Computed values

Within DFT (r2SCAN), an O atom (bonded to 1 Ga and 2 Zn at 1.79 to 1.96 Å) (the lower in coupling of 2 such) in amorphous Ga-Zn-O with Ga:Zn = 1:2 (defect-free, quenched sample 6) (remark: such values missed their lab check; a learned potential made the glass) is found to have a ¹⁷O quadrupole coupling C_Q (eQV_zz/h) of 4.87 MHz and an electric-field-gradient (EFG) asymmetry η of 0.43.